Relaxed structures from a DFT study of Co(CO)3(NO) adsorbed on Si-terminated CoSi2(111) precovered with 5.4 N per nm²

They can include metastable forms and reference structures, such as a clean host or a free molecule. Learned potentials proposed many of the starting structures, and made any amorphous part.

A slab (C3Co37N7O4Si72), relaxed in rev-vdW-DF2 with the first 54 atoms held:
123
Lattice="11.3475 0 0 -5.6737 9.8272 0 0 0 30" pbc="T T F"
Si 0 2.184 6
Si 3.783 2.184 6
Si 7.565 2.184 6
Si -1.891 5.46 6
Si 1.891 5.46 6
Si 5.674 5.46 6
Si -3.782 8.735 6
Si 0 8.735 6
Si 3.783 8.735 6
Co 1.891 1.092 6.772
Co 5.674 1.092 6.772
Co 9.456 1.092 6.772
Co 0 4.368 6.772
Co 3.783 4.368 6.772
Co 7.565 4.368 6.772
Co -1.891 7.643 6.772
Co 1.891 7.643 6.772
Co 5.674 7.643 6.772
Si 0 0 7.544
Si 3.783 0 7.544
Si 7.565 0 7.544
Si -1.891 3.276 7.544
Si 1.891 3.276 7.544
Si 5.674 3.276 7.544
Si -3.783 6.552 7.544
Si 0 6.552 7.544
Si 3.783 6.552 7.544
Si 1.891 1.092 9.088
Si 5.674 1.092 9.088
Si 9.456 1.092 9.088
Si 0 4.368 9.088
Si 3.783 4.368 9.088
Si 7.565 4.368 9.088
Si -1.891 7.643 9.088
Si 1.891 7.643 9.088
Si 5.674 7.643 9.088
Co 0 0 9.861
Co 3.783 0 9.861
Co 7.565 0 9.861
Co -1.891 3.276 9.861
Co 1.891 3.276 9.861
Co 5.674 3.276 9.861
Co -3.783 6.552 9.861
Co 0 6.552 9.861
Co 3.783 6.552 9.861
Si 0 2.184 10.633
Si 3.783 2.184 10.633
Si 7.565 2.184 10.633
Si -1.891 5.46 10.633
Si 1.891 5.46 10.633
Si 5.674 5.46 10.633
Si -3.782 8.735 10.633
Si 0 8.735 10.633
Si 3.783 8.735 10.633
Si 3.836 0.025 12.176
Si 9.454 3.23 12.168
Si 1.915 3.279 12.192
Si 5.709 3.273 12.182
Si -3.76 6.538 12.165
Si 0.018 6.532 12.179
Si 3.803 6.555 12.189
Si 1.86 9.808 12.176
Si 5.659 9.816 12.154
Co -0.003 2.152 12.946
Co -1.867 5.41 12.908
Co -3.749 8.784 12.865
Co 7.564 2.147 12.985
Co 3.834 2.202 12.97
Co 5.717 5.443 13.019
Co 1.914 5.466 12.982
Co -0.016 8.699 12.99
Co 3.753 8.773 13.002
Si 5.716 7.654 13.6
Si 1.932 1.129 13.693
Si 7.606 4.316 13.739
Si 0.037 4.363 13.734
Si 3.807 4.385 13.746
Si -1.929 7.609 13.697
Si 5.678 1.06 13.772
Si 9.452 1.124 13.762
Si 1.848 7.631 13.766
Si -1.902 5.435 15.14
Si -3.762 8.866 15.101
Si 0.061 2.236 15.197
Si 3.783 8.454 15.174
Si 7.531 2.142 15.299
Si 3.81 2.239 15.285
Si 5.868 5.387 15.348
Si 1.825 5.534 15.335
Si -0.159 8.716 15.302
Co 5.81 7.735 15.814
Co 1.879 1.147 16.03
Co -0.034 4.29 16.042
Co 3.803 4.496 16.031
Co -2.147 7.479 15.992
Co 5.617 1.025 16.085
Co 7.73 4.267 16.122
Co 1.738 7.747 16.14
Co 9.518 2.248 16.42
N 4.755 6.167 16.51
Si 1.997 3.313 16.648
Si 5.714 3.234 16.783
Si -0.157 6.569 16.826
Si -2.02 9.775 16.913
Si 0.169 0.038 16.971
N 9.841 0.558 17.179
Si 2.914 9.171 17.469
Si -1.825 4.244 17.596
Si -3.735 7.433 17.785
N 6.074 8.306 17.785
N -0.441 5.224 17.863
N -2.29 8.337 17.881
Si 4.777 7.064 18.027
N 3.296 7.79 18.336
N 7.005 5.956 18.5
C 5.64 3.489 18.839
Co 7.521 4.115 18.783
O 5.674 6.16 19.135
C 7.932 2.442 19.15
O 8.118 1.378 19.558
O 4.856 3.153 19.639
C 7.857 4.66 20.44
O 8.082 5.072 21.485

A slab (C3Co37N7O4Si72), relaxed in rev-vdW-DF2 with the first 54 atoms held:
123
Lattice="11.3475 0 0 -5.6737 9.8272 0 0 0 30" pbc="T T F"
Si 0 2.184 6
Si 3.783 2.184 6
Si 7.565 2.184 6
Si -1.891 5.46 6
Si 1.891 5.46 6
Si 5.674 5.46 6
Si -3.782 8.735 6
Si 0 8.735 6
Si 3.783 8.735 6
Co 1.891 1.092 6.772
Co 5.674 1.092 6.772
Co 9.456 1.092 6.772
Co 0 4.368 6.772
Co 3.783 4.368 6.772
Co 7.565 4.368 6.772
Co -1.891 7.643 6.772
Co 1.891 7.643 6.772
Co 5.674 7.643 6.772
Si 0 0 7.544
Si 3.783 0 7.544
Si 7.565 0 7.544
Si -1.891 3.276 7.544
Si 1.891 3.276 7.544
Si 5.674 3.276 7.544
Si -3.783 6.552 7.544
Si 0 6.552 7.544
Si 3.783 6.552 7.544
Si 1.891 1.092 9.088
Si 5.674 1.092 9.088
Si 9.456 1.092 9.088
Si 0 4.368 9.088
Si 3.783 4.368 9.088
Si 7.565 4.368 9.088
Si -1.891 7.643 9.088
Si 1.891 7.643 9.088
Si 5.674 7.643 9.088
Co 0 0 9.861
Co 3.783 0 9.861
Co 7.565 0 9.861
Co -1.891 3.276 9.861
Co 1.891 3.276 9.861
Co 5.674 3.276 9.861
Co -3.783 6.552 9.861
Co 0 6.552 9.861
Co 3.783 6.552 9.861
Si 0 2.184 10.633
Si 3.783 2.184 10.633
Si 7.565 2.184 10.633
Si -1.891 5.46 10.633
Si 1.891 5.46 10.633
Si 5.674 5.46 10.633
Si -3.782 8.735 10.633
Si 0 8.735 10.633
Si 3.783 8.735 10.633
Si 3.833 0.021 12.175
Si 9.452 3.226 12.165
Si 1.919 3.279 12.191
Si 5.705 3.273 12.185
Si -3.76 6.538 12.164
Si 0.019 6.527 12.179
Si 3.803 6.559 12.191
Si 1.857 9.801 12.175
Si 5.659 9.818 12.155
Co -0.001 2.156 12.941
Co -1.869 5.404 12.911
Co -3.753 8.78 12.867
Co 7.558 2.14 12.974
Co 3.834 2.2 12.971
Co 5.716 5.444 13.019
Co 1.92 5.466 12.986
Co -0.021 8.694 12.995
Co 3.752 8.78 13.005
Si 5.712 7.653 13.604
Si 1.931 1.126 13.689
Si 7.605 4.311 13.732
Si 0.043 4.365 13.735
Si -1.935 7.604 13.701
Si 5.676 1.053 13.776
Si 9.452 1.133 13.77
Si 3.809 4.382 13.76
Si 1.846 7.63 13.771
Si -1.894 5.43 15.14
Si -3.769 8.859 15.101
Si 0.076 2.242 15.187
Si 3.781 8.454 15.175
Si 7.521 2.137 15.278
Si 3.819 2.228 15.286
Si 5.866 5.392 15.345
Si 1.845 5.523 15.34
Si -0.168 8.696 15.305
Co 5.803 7.727 15.821
Co 1.88 1.141 16.022
Co -0.011 4.287 16.045
Co -2.164 7.47 16.004
Co 5.625 1.004 16.101
Co 7.724 4.267 16.108
Co 3.828 4.473 16.059
Co 1.737 7.734 16.146
Co 9.509 2.249 16.38
N 4.778 6.145 16.547
Si 2.015 3.299 16.666
Si 5.746 3.206 16.767
Si -0.164 6.557 16.828
Si -2.019 9.775 16.909
Si 0.159 0.051 16.955
N 9.828 0.564 17.151
Si -1.855 4.242 17.54
Si 2.893 9.19 17.453
Si -3.75 7.469 17.818
N 6.057 8.33 17.781
N -0.474 5.212 17.862
N -2.294 8.35 17.892
Si 4.767 7.081 18.036
N 3.274 7.801 18.315
N 7.007 6.043 18.618
Co 7.553 4.193 18.922
C 8.066 2.532 19.244
O 5.652 6.238 19.202
C 5.869 3.749 19.534
O 8.306 1.476 19.637
O 4.942 3.386 20.104
C 8.452 4.938 20.286
O -2.374 5.484 21.146

A slab (C3Co37N7O4Si72), relaxed in rev-vdW-DF2 with the first 54 atoms held:
123
Lattice="11.3475 0 0 -5.6737 9.8272 0 0 0 30" pbc="T T F"
Si 0 2.184 6
Si 3.783 2.184 6
Si 7.565 2.184 6
Si -1.891 5.46 6
Si 1.891 5.46 6
Si 5.674 5.46 6
Si -3.782 8.735 6
Si 0 8.735 6
Si 3.783 8.735 6
Co 1.891 1.092 6.772
Co 5.674 1.092 6.772
Co 9.456 1.092 6.772
Co 0 4.368 6.772
Co 3.783 4.368 6.772
Co 7.565 4.368 6.772
Co -1.891 7.643 6.772
Co 1.891 7.643 6.772
Co 5.674 7.643 6.772
Si 0 0 7.544
Si 3.783 0 7.544
Si 7.565 0 7.544
Si -1.891 3.276 7.544
Si 1.891 3.276 7.544
Si 5.674 3.276 7.544
Si -3.783 6.552 7.544
Si 0 6.552 7.544
Si 3.783 6.552 7.544
Si 1.891 1.092 9.088
Si 5.674 1.092 9.088
Si 9.456 1.092 9.088
Si 0 4.368 9.088
Si 3.783 4.368 9.088
Si 7.565 4.368 9.088
Si -1.891 7.643 9.088
Si 1.891 7.643 9.088
Si 5.674 7.643 9.088
Co 0 0 9.861
Co 3.783 0 9.861
Co 7.565 0 9.861
Co -1.891 3.276 9.861
Co 1.891 3.276 9.861
Co 5.674 3.276 9.861
Co -3.783 6.552 9.861
Co 0 6.552 9.861
Co 3.783 6.552 9.861
Si 0 2.184 10.633
Si 3.783 2.184 10.633
Si 7.565 2.184 10.633
Si -1.891 5.46 10.633
Si 1.891 5.46 10.633
Si 5.674 5.46 10.633
Si -3.782 8.735 10.633
Si 0 8.735 10.633
Si 3.783 8.735 10.633
Si 5.668 9.815 12.131
Si 7.546 0.055 12.152
Si 1.902 3.243 12.199
Si -1.882 3.286 12.182
Si 5.727 3.261 12.202
Si 0.033 6.546 12.183
Si 3.765 6.475 12.161
Si 7.567 6.526 12.185
Si -1.876 9.802 12.176
Co 3.712 8.704 12.819
Co 3.836 2.143 12.936
Co 0.04 8.749 12.935
Co -0.021 2.133 12.971
Co 1.883 5.427 12.983
Co -1.871 5.471 12.961
Co -3.797 8.737 12.991
Co 7.608 2.205 13.093
Co 5.664 5.411 13.066
Si 5.601 7.609 13.473
Si 9.464 1.042 13.699
Si 1.915 1.139 13.697
Si 3.764 4.307 13.713
Si -1.812 7.66 13.708
Si 5.707 1.095 13.776
Si 0.001 4.322 13.771
Si 7.595 4.422 13.805
Si 1.895 7.6 13.757
Si 3.786 8.734 15.028
Si -1.823 5.584 15.227
Si 0.152 8.763 15.22
Si -3.399 8.855 15.191
Si -0.071 2.151 15.295
Si 3.863 2.162 15.257
Si 1.793 5.471 15.316
Si 7.708 2.306 15.354
Si 5.871 5.727 15.422
Co 5.924 8.111 15.573
Co 1.888 1.082 16.027
Co 3.764 4.342 16.003
Co 5.827 1.102 16.137
Co -0.07 4.25 16.102
Co 1.931 7.638 16.097
Co -1.691 7.772 16.076
Co 7.715 4.529 16.222
Si 1.957 3.237 16.556
Si 3.865 0.139 16.749
Co 9.47 2.352 16.744
Si 5.746 3.335 16.668
N 4.652 5.782 16.744
N 7.718 1.142 16.771
Si 0.029 6.52 16.889
Si -3.762 6.965 16.872
Si 3.138 9.703 17.17
Si 0.4 0.034 17.28
Si 4.488 7.373 17.271
N 10.215 0.751 17.634
N 6.125 8.039 17.624
Si -1.858 4.337 17.687
N 3.029 8.097 17.801
N -0.389 5.192 17.914
O 1.207 2.979 19.935
O 4.82 5.872 20.007
O 0.464 7.803 19.951
C 1.522 4.022 20.301
C 3.729 5.758 20.364
N 1.092 6.916 20.355
Co 2.021 5.652 20.874
C 2.146 5.4 22.65
O 2.214 5.263 23.789

A slab (Co36N6Si72), relaxed in rev-vdW-DF2 with the first 54 atoms held:
114
Lattice="11.3475 0 0 -5.6737 9.8272 0 0 0 30" pbc="T T F"
Si 0 2.184 6
Si 3.783 2.184 6
Si 7.565 2.184 6
Si -1.891 5.46 6
Si 1.891 5.46 6
Si 5.674 5.46 6
Si -3.782 8.735 6
Si 0 8.735 6
Si 3.783 8.735 6
Co 1.891 1.092 6.772
Co 5.674 1.092 6.772
Co 9.456 1.092 6.772
Co 0 4.368 6.772
Co 3.783 4.368 6.772
Co 7.565 4.368 6.772
Co -1.891 7.643 6.772
Co 1.891 7.643 6.772
Co 5.674 7.643 6.772
Si 0 0 7.544
Si 3.783 0 7.544
Si 7.565 0 7.544
Si -1.891 3.276 7.544
Si 1.891 3.276 7.544
Si 5.674 3.276 7.544
Si -3.783 6.552 7.544
Si 0 6.552 7.544
Si 3.783 6.552 7.544
Si 1.891 1.092 9.088
Si 5.674 1.092 9.088
Si 9.456 1.092 9.088
Si 0 4.368 9.088
Si 3.783 4.368 9.088
Si 7.565 4.368 9.088
Si -1.891 7.643 9.088
Si 1.891 7.643 9.088
Si 5.674 7.643 9.088
Co 0 0 9.861
Co 3.783 0 9.861
Co 7.565 0 9.861
Co -1.891 3.276 9.861
Co 1.891 3.276 9.861
Co 5.674 3.276 9.861
Co -3.783 6.552 9.861
Co 0 6.552 9.861
Co 3.783 6.552 9.861
Si 0 2.184 10.633
Si 3.783 2.184 10.633
Si 7.565 2.184 10.633
Si -1.891 5.46 10.633
Si 1.891 5.46 10.633
Si 5.674 5.46 10.633
Si -3.782 8.735 10.633
Si 0 8.735 10.633
Si 3.783 8.735 10.633
Si 9.453 3.23 12.159
Si 1.967 3.274 12.194
Si 5.684 3.272 12.183
Si 0.025 6.523 12.185
Si 7.566 6.522 12.171
Si 3.806 6.595 12.208
Si -1.871 9.819 12.172
Si 1.842 9.785 12.175
Si 5.678 9.812 12.154
Co 0.04 2.166 12.892
Co -1.881 5.401 12.906
Co -3.778 8.739 12.89
Co 7.534 2.133 12.955
Co 3.853 2.156 13.005
Co 5.684 5.442 13.028
Co 1.947 5.468 12.973
Co -0.046 8.688 12.978
Co 3.762 8.84 13.024
Si 1.933 1.079 13.686
Si 9.481 1.198 13.728
Si 7.579 4.32 13.709
Si 0.052 4.373 13.696
Si -1.942 7.583 13.711
Si 5.671 7.648 13.654
Si 5.687 1.001 13.816
Si 3.802 4.351 13.794
Si 1.862 7.639 13.767
Si 0.169 2.225 15.116
Si -1.923 5.415 15.143
Si -3.801 8.761 15.134
Si 7.503 2.121 15.221
Si 3.786 8.708 15.243
Si 3.869 2.116 15.323
Si 1.883 5.468 15.335
Si -0.182 8.591 15.281
Si 5.839 5.346 15.409
Co 5.751 7.621 15.886
Co 1.883 1.065 16.026
Co -0.004 4.237 15.98
Co 9.544 2.179 16.124
Co 7.701 4.203 16.054
Co 3.853 4.328 16.101
Co -2.089 7.482 16.053
Co 1.747 7.675 16.067
Co 5.879 0.808 16.225
N 9.663 0.322 16.601
Si 2.01 3.231 16.667
N 4.718 5.967 16.73
Si 5.757 3.091 16.79
Si -0.094 6.445 16.804
Si -5.578 9.782 16.903
Si -1.975 9.766 16.918
Si 2.326 9.62 17.26
Si -1.844 4.099 17.444
Si 4.267 7.376 17.579
N -0.47 5.081 17.803
N -2.497 8.364 17.79
N 2.744 8.021 17.898
N 5.805 8.256 17.863
Si -3.83 7.354 18.269
